Simulation summary

formula & theory & hole-capture barrier energy [eV] \\
\hline
Sb incorporated into GaN & HSE06 configuration-coordinate curves (equal parabolas), with PBE+U band edges corrected to HSE06 & 0.597 \\